Computed values

At the LC-ωPBE-D3(BJ)/SMD//B3LYP-D4 level, NH$_4$⁺-assisted Ge–Si cleavage by aqueous HF$_2$⁻ in the GeH$_2$(SiH$_3$)-SiH$_3$ model of SiGe (3 further explicit waters, etchant at 1 mol/L, its parts already together, direct path with no adduct) (remark: this method missed its lab check; ωB97M-V's barriers for Ge and SiGe are far above those from measured etch rates) shows a ΔG‡(25 °C, largest rise from reactants or any earlier minimum) of 175.3 kJ mol⁻¹ and a log10 of the Eyring rate constant per bond (s⁻¹) at 25 °C and 1 M preassociated etchant of -17.9.
At the ωB97M-V/C-PCM//B3LYP-D4 level, the cleavage of the Ge–Te bond by H$_3$PO$_4$ in water for the GeH$_2$(OH)-TeGeH$_3$ cluster model of GeTe (3 further explicit waters, etchant at 1 mol/L, direct path with no adduct) (remark: this method missed its lab check; the vibrations don't confirm a saddle) shows a ΔG‡(25 °C, largest rise from reactants or any earlier minimum) of 79.8 kJ mol⁻¹ and a base-10 logarithm of the per-bond Eyring rate in s⁻¹ at 25 °C and an etchant concentration of 1 mol L⁻¹ of -1.2.
At the DLPNO-CCSD(T)/CBS//B3LYP-D4 plus ωB97M-V/SMD solvation level, the aqueous cleavage of the Si-C bond of Si(OH)3-C2H5 (a cluster model of a low-k film, as made or after a plasma) by water (3 further explicit waters, in pure water, an alternative to the lowest path found, direct path with no adduct) (remark: this method missed its lab check) shows a ΔG‡(25 °C, largest rise from reactants or any earlier minimum) of 218.9 kJ mol⁻¹.
At the ωB97M-V/SMD//B3LYP-D4 level, Si–O bond cleavage in Si(OH)$_3$-OSiF$_3$ (a cluster model of SiO$_2$) by OH⁻ in aqueous solution (3 further explicit waters, etchant at 1 mol/L, associative path) (remark: this method missed its lab check) shows a ΔG‡(25 °C, largest rise from reactants or any earlier minimum) of 52.3 kJ mol⁻¹, a base-10 logarithm of the per-bond Eyring rate in s⁻¹ at 25 °C and an etchant concentration of 1 mol L⁻¹ of 3.6 and a log k$_2$ (Eyring, per bond, k$_2$ in M⁻¹ s⁻¹, 25 °C, infinite dilution) of 8.2.
According to r2SCAN-D4/SMD//B3LYP-D4, the aqueous oxidation of the Si-As bond of Si(OH)3-AsH2 (a cluster model of arsenic-doped silicon) by peracetic acid (3 further explicit waters, etchant at 1 mol/L, an alternative to the lowest path found, multistep oxidation) (remark: this method missed its lab check) has a ΔG‡(25 °C, largest rise from reactants or any earlier minimum) of 39.8 kJ mol⁻¹.
According to LC-ωPBE-D3(BJ)/SMD//B3LYP-D4, the aqueous cleavage of the Ge-O bond of Ge(OH)3-OSiH3 (a cluster model of SiGe's oxide) by NH2OH (by its O) (3 further explicit waters, etchant at 1 mol/L, an alternative to the lowest path found, associative path) (remark: this method missed its lab check) has a ΔG‡(25 °C, largest rise from reactants or any earlier minimum) of 64.0 kJ mol⁻¹.
At the ωB97M-V/SMD//B3LYP-D4 level, the rupture of the Y–O linkage of Y(OH)$_2$(H$_2$O)–OSi(OH)$_3$ (a molecular model of yttrium silicate) on reaction with HCl in water (3 further explicit waters, etchant at 1 mol/L, its parts already together, a path on which the metal first binds the new group) (remark: this method missed its lab check; the metal has fewer neighbors than in many solids, so may react far more easily than its film; the metal may hold too few waters; ωB97M-V's barriers on metals are below measured ones; forms with a further bridge, which can be much lower, were left out) shows a ΔG‡(25 °C, largest rise from reactants or any earlier minimum) of 39.2 kJ mol⁻¹ and a log10 of the Eyring rate constant per bond (s⁻¹) at 25 °C and 1 M preassociated etchant of 5.9.
At the r2SCAN-D4/SMD//B3LYP-D4 level, the oxidation of the Si-Si bond in the silicon cluster model SiH(SiH$_3$)$_2$-SiH$_3$ by H$_2$O$_2$ in aqueous solution (3 further explicit waters, etchant at 1 mol/L, multistep oxidation) (remark: this method missed its lab check) shows a ΔG‡(25 °C, largest rise from reactants or any earlier minimum) of 86.1 kJ mol⁻¹ and a base-10 logarithm of the per-bond Eyring rate in s⁻¹ at 25 °C and an etchant concentration of 1 mol L⁻¹ of -2.3.
According to r2SCAN-D4/SMD//B3LYP-D4, the Si–N bond-breaking reaction between OH⁻ and a cluster mimicking silicon nitride (Si(NH$_2$)$_2$(OH)-NHSiH$_3$) under aqueous conditions (no further explicit waters, etchant at 1 mol/L, associative path) (remark: this method missed its lab check; with so few waters the separated reactants lie too high, so the etchant seems too reactive; ωB97M-V's Si-N barriers are far below those from measured etch rates) has a ΔG‡(25 °C, largest rise from reactants or any earlier minimum) of 70.3 kJ mol⁻¹ and a base-10 logarithm of the per-bond Eyring rate in s⁻¹ at 25 °C and an etchant concentration of 1 mol L⁻¹ of 0.5.
At the r2SCAN-D4/SMD//B3LYP-D4 level, aqueous-phase Ge–H bond breaking by the HF$_2$⁻ ion in GeH(GeH$_3$)$_2$-H (a molecular model of germanium) (1 further explicit water, etchant at 1 mol/L, direct path with no adduct) (remark: this method missed its lab check; with so few waters the separated reactants lie too high, so the etchant seems too reactive; ωB97M-V's barriers for Ge and SiGe are far above those from measured etch rates) shows a ΔG‡(25 °C, largest rise from reactants or any earlier minimum) of 120.9 kJ mol⁻¹ and a base-10 logarithm of the per-bond Eyring rate in s⁻¹ at 25 °C and an etchant concentration of 1 mol L⁻¹ of -8.4.
At the r2SCAN-D4/SMD//B3LYP-D4 level, the aqueous cleavage of the Si-O bond of Si(CH2SiH3)(OH)2-OSiH3 (a cluster model of a low-k film or a silane's monolayer) by HF with H3O⁺ (3 further explicit waters, etchant at 1 mol/L, its parts already together, associative path) (remark: this method missed its lab check) shows a ΔG‡(25 °C, largest rise from reactants or any earlier minimum) of 70.8 kJ mol⁻¹ and a log10 of the Eyring rate constant per bond (s⁻¹) at 25 °C and 1 M preassociated etchant of 0.4.
According to r2SCAN-D4/SMD//B3LYP-D4, the cleavage of the Sn–O bond by HF in water for the Sn(OH)$_3$-OSn(OH)$_3$ cluster model of SnO$_2$ (3 further explicit waters, etchant at 1 mol/L, a path on which the metal first binds the new group) (remark: this method missed its lab check; the metal has fewer neighbors than in many solids, so may react far more easily than its film; the metal may hold too few waters; ωB97M-V's barriers on metals are below measured ones; forms with a further bridge, which can be much lower, were left out) has a ΔG‡(25 °C, largest rise from reactants or any earlier minimum) of 48.4 kJ mol⁻¹ and a base-10 logarithm of the per-bond Eyring rate in s⁻¹ at 25 °C and an etchant concentration of 1 mol L⁻¹ of 4.3.
According to PBE0-D3(BJ)/SMD//B3LYP-D4, the aqueous cleavage of the Si-O bond of Si(OH)F2-OSiH3 (a cluster model of SiO2) by HF2⁻ (3 further explicit waters, etchant at 1 mol/L, an alternative to the lowest path found, associative path) (remark: this method missed its lab check) has a ΔG‡(25 °C, largest rise from reactants or any earlier minimum) of 38.4 kJ mol⁻¹.
At the r2SCAN-D4/SMD//B3LYP-D4 level, Si-C bond breaking by F⁻ in the water-solvated Si(OH)$_3$-CH$_3$ cluster model of a low-dielectric-constant organosilicate (3 further explicit waters, etchant at 1 mol/L, associative path) (remark: this method missed its lab check) shows a ΔG‡(25 °C, largest rise from reactants or any earlier minimum) of 146.7 kJ mol⁻¹ and a base-10 logarithm of the per-bond Eyring rate in s⁻¹ at 25 °C and an etchant concentration of 1 mol L⁻¹ of -12.9.
At the LC-ωPBE-D3(BJ)/SMD//B3LYP-D4 level, the aqueous cleavage of the Si-N bond of Si(NH2)2F-NHSiH3 (a cluster model of silicon nitride) by acid hydrolysis with H3O⁺ (2 further explicit waters, etchant at 1 mol/L, associative path) (remark: this method missed its lab check; probably overstates the barrier, as another protonated group would leave first; another path, with a much lower barrier, may be taken instead; ωB97M-V's Si-N barriers are far below those from measured etch rates) shows a ΔG‡(25 °C, largest rise from reactants or any earlier minimum) of 38.7 kJ mol⁻¹ and a base-10 logarithm of the per-bond Eyring rate in s⁻¹ at 25 °C and an etchant concentration of 1 mol L⁻¹ of 6.0.
At the r2SCAN-D4/SMD//B3LYP-D4 level, the oxidation by H$_2$O$_2$(aq) combined with H$_3$O⁺ of the germanium-silicon bond in the Ge(SiH$_3$)(OH)$_2$-SiH$_3$ cluster used to model SiGe (3 further explicit waters, etchant at 1 mol/L, its parts already together, multistep oxidation) (remark: this method missed its lab check; ωB97M-V's barriers for Ge and SiGe are far above those from measured etch rates) shows a ΔG‡(25 °C, largest rise from reactants or any earlier minimum) of 82.5 kJ mol⁻¹ and a log10 of the Eyring rate constant per bond (s⁻¹) at 25 °C and 1 M preassociated etchant of -1.7.
At the ωB97M-V/SMD//B3LYP-D4 level, Ge-Ge bond oxidation by aqueous peracetic acid (Ge cluster model GeF$_3$-GeH$_3$) (3 further explicit waters, etchant at 1 mol/L, multistep oxidation) (remark: this method missed its lab check; B3LYP-D4 and ωB97M-V disagree, so the saddle may be misplaced; ωB97M-V's barriers for Ge and SiGe are far above those from measured etch rates) shows a ΔG‡(25 °C, largest rise from reactants or any earlier minimum) of 78.0 kJ mol⁻¹, a base-10 logarithm of the per-bond Eyring rate in s⁻¹ at 25 °C and an etchant concentration of 1 mol L⁻¹ of -0.9 and a log k$_2$ (Eyring, per bond, k$_2$ in M⁻¹ s⁻¹, 25 °C, infinite dilution) of -0.9.
At the r2SCAN-D4/SMD//B3LYP-D4 level, Si–Sn oxidation by H$_2$O$_2$(aq) in SiGeSn modeled as the Si(OH)$_3$-SnH$_3$ cluster (3 further explicit waters, etchant at 1 mol/L, multistep oxidation) (remark: this method missed its lab check) shows a ΔG‡(25 °C, largest rise from reactants or any earlier minimum) of 54.3 kJ mol⁻¹ and a base-10 logarithm of the per-bond Eyring rate in s⁻¹ at 25 °C and an etchant concentration of 1 mol L⁻¹ of 3.3.
According to ωB97M-V/SMD//B3LYP-D4, water attack on the SiN_x model cluster Si(NHSiH$_3$)$_2$(NH$_2$)-NHSiH$_3$ in the aqueous phase with rupture of the Si–N bond (3 further explicit waters, in pure water, associative path) (remark: this method missed its lab check; ωB97M-V's Si-N barriers are far below those from measured etch rates) has a ΔG‡(25 °C, largest rise from reactants or any earlier minimum) of 85.8 kJ mol⁻¹ and a log10 of the per-bond transition state theory rate in s⁻¹ at 25 °C in pure H2O of -2.2.
According to DLPNO-CCSD(T)/CBS//B3LYP-D4 plus ωB97M-V/SMD solvation, water attack on Si(OH)F$_2$-F with Si–F bond rupture in aqueous media (3 further explicit waters, in pure water, associative path) (remark: this method missed its lab check) has a ΔG‡(25 °C, largest rise from reactants or any earlier minimum) of 45.3 kJ mol⁻¹ and a log10 of the per-bond transition state theory rate in s⁻¹ at 25 °C in pure H2O of 4.9.
At the r2SCAN-D4/SMD//B3LYP-D4 level, the aqueous cleavage of the Si-Si bond of SiHF-Si on an edge of a ten-atom cage cut from silicon and capped with H, as on a (100) face (a cluster model of silicon) by OH⁻ (3 further explicit waters, etchant at 1 mol/L, associative path) (remark: this method missed its lab check; rough, as its top isn't a saddle) shows a ΔG‡(25 °C, largest rise from reactants or any earlier minimum) of 39.4 kJ mol⁻¹ and a base-10 logarithm of the per-bond Eyring rate in s⁻¹ at 25 °C and an etchant concentration of 1 mol L⁻¹ of 5.9.
According to LC-ωPBE-D3(BJ)/SMD//B3LYP-D4, Si–C bond cleavage in the SiC or SiCO cluster model Si(CH$_2$SiH$_3$)$_2$F-CH$_2$SiH$_3$ by OH⁻ in aqueous solution (3 further explicit waters, etchant at 1 mol/L, associative path) (remark: this method missed its lab check) has a ΔG‡(25 °C, largest rise from reactants or any earlier minimum) of 119.8 kJ mol⁻¹ and a base-10 logarithm of the per-bond Eyring rate in s⁻¹ at 25 °C and an etchant concentration of 1 mol L⁻¹ of -8.2.
At the r2SCAN-D4/SMD//B3LYP-D4 level, the reaction in water in which H$_2$O$_2$, acting with NH$_3$, oxidizes the Si–Ge bond of SiH$_2$(GeH$_3$)-GeH$_3$ (a molecular model of SiGe) (3 further explicit waters, etchant at 1 mol/L, its parts already together, multistep oxidation) (remark: this method missed its lab check; ωB97M-V's barriers for Ge and SiGe are far above those from measured etch rates) shows a ΔG‡(25 °C, largest rise from reactants or any earlier minimum) of 55.4 kJ mol⁻¹ and a log10 of the Eyring rate constant per bond (s⁻¹) at 25 °C and 1 M preassociated etchant of 3.1.
According to ωB97M-V/SMD//B3LYP-D4, Si-O hydrolysis aided by F⁻ (aqueous, SiO$_2$ modeled as the cluster Si(OSiH$_3$)$_2$(OH)-OSiH$_3$) (3 further explicit waters, etchant at 1 mol/L, associative path) (remark: this method missed its lab check) has a ΔG‡(25 °C, largest rise from reactants or any earlier minimum) of 70.1 kJ mol⁻¹, a base-10 logarithm of the per-bond Eyring rate in s⁻¹ at 25 °C and an etchant concentration of 1 mol L⁻¹ of 0.5 and a log k$_2$ (Eyring, per bond, k$_2$ in M⁻¹ s⁻¹, 25 °C, infinite dilution) of 0.5.
At the ωB97M-V/SMD//B3LYP-D4 level, the rupture of the Si–N linkage of the Si(NH$_2$)$_2$-NH moiety in a ring-shaped silicon nitride model cluster, Si(NH$_2$)$_2$NH(SiH$_2$NH), by the HF$_2$⁻ ion in water (3 further explicit waters, etchant at 1 mol/L, an alternative to the lowest path found, associative path) (remark: this method missed its lab check; ωB97M-V's Si-N barriers are far below those from measured etch rates) shows a ΔG‡(25 °C, largest rise from reactants or any earlier minimum) of 38.7 kJ mol⁻¹.
According to DLPNO-CCSD(T)/CBS//B3LYP-D4 plus ωB97M-V/SMD solvation, Ga–As oxidation by H$_2$O$_2$(aq) in GaAs modeled as the Ga(OH)$_2$(H$_2$O)-AsH$_2$ cluster (3 further explicit waters, etchant at 1 mol/L, multistep oxidation) (remark: this method missed its lab check; B3LYP-D4 and ωB97M-V disagree, so the saddle may be misplaced; the metal has fewer neighbors than in many solids, so may react far more easily than its film; the metal may hold too few waters; ωB97M-V's barriers on metals are below measured ones) has a ΔG‡(25 °C, largest rise from reactants or any earlier minimum) of 96.6 kJ mol⁻¹ and a base-10 logarithm of the per-bond Eyring rate in s⁻¹ at 25 °C and an etchant concentration of 1 mol L⁻¹ of -4.1.
According to ωB97M-V/SMD//B3LYP-D4, the aqueous oxidation of the Si-Si bond of SiH-Si across the dimer of a nine-atom cage cut from Si(100) and capped with H (a cluster model of silicon) by H2O2 (3 further explicit waters, etchant at 1 mol/L, multistep oxidation) (remark: this method missed its lab check) has a ΔG‡(25 °C, largest rise from reactants or any earlier minimum) of 120.2 kJ mol⁻¹, a base-10 logarithm of the per-bond Eyring rate in s⁻¹ at 25 °C and an etchant concentration of 1 mol L⁻¹ of -8.3 and a log k$_2$ (Eyring, per bond, k$_2$ in M⁻¹ s⁻¹, 25 °C, infinite dilution) of -8.3.
At the ωB97M-V/SMD//B3LYP-D4 level, Ga–P bond cleavage in GaCl$_2$(H$_2$O)-PH$_2$ (a cluster model of GaP) by OH⁻ in aqueous solution (3 further explicit waters, etchant at 1 mol/L, an alternative to the lowest path found, hydrolysis) (remark: this method missed its lab check; the metal has fewer neighbors than in many solids, so may react far more easily than its film; the metal may hold too few waters; ωB97M-V's barriers on metals are below measured ones) shows a ΔG‡(25 °C, largest rise from reactants or any earlier minimum) of 112.6 kJ mol⁻¹.
At the LC-ωPBE-D3(BJ)/SMD//B3LYP-D4 level, the aqueous cleavage of the Si-O bond of SiF-O at a corner of the cage Si4O6, whose other corners bear H (a cluster model of SiO2) by HF (3 further explicit waters, etchant at 1 mol/L, an alternative to the lowest path found, associative path) (remark: this method missed its lab check; rough, as a constrained structure stands in for a saddle) shows a ΔG‡(25 °C, largest rise from reactants or any earlier minimum) of 41.7 kJ mol⁻¹.
According to LC-ωPBE-D3(BJ)/SMD//B3LYP-D4, the aqueous cleavage of the Ge-Te bond of GeH2(OH)-TeGeH3 (a cluster model of GeTe) by HCl (3 further explicit waters, etchant at 1 mol/L, its parts already together, direct path with no adduct) (remark: this method missed its lab check) has a ΔG‡(25 °C, largest rise from reactants or any earlier minimum) of 57.5 kJ mol⁻¹ and a log10 of the Eyring rate constant per bond (s⁻¹) at 25 °C and 1 M preassociated etchant of 2.7.
According to DLPNO-CCSD(T)/CBS//B3LYP-D4 plus ωB97M-V/SMD solvation, the aqueous oxidation of the Si-Si bond of SiH(OH)-SiH2 in the ring SiH(OH)(SiH2)3 (a cluster model of amorphous silicon) by HO2⁻ (3 further explicit waters, etchant at 1 mol/L, multistep oxidation) (remark: this method missed its lab check) has a ΔG‡(25 °C, largest rise from reactants or any earlier minimum) of 27.2 kJ mol⁻¹ and a base-10 logarithm of the per-bond Eyring rate in s⁻¹ at 25 °C and an etchant concentration of 1 mol L⁻¹ of 8.0.
According to r2SCAN-D4/SMD//B3LYP-D4, the aqueous oxidation of the Si-Si bond of SiH2(OH)-Si(SiH3)(GeH3)2 (a cluster model of SiGe) by peracetic acid (3 further explicit waters, etchant at 1 mol/L, an alternative to the lowest path found, one-step oxidation) (remark: this method missed its lab check) has a ΔG‡(25 °C, largest rise from reactants or any earlier minimum) of 54.1 kJ mol⁻¹.